Simulation summary

[PW91] WGeSi (Amm2), Bi substituting for Ge (next to 5 Ge and 5 W), 1 in 8 (remark: doubtful: it includes the strain energy of another functional's geometry): substitution energy E_sub = 2.75 eV
[PBEsol] ZnSiPAs (Cc, no. 9), Al(Si), substitution level 1/8: substitution energy E_sub = 0.17 eV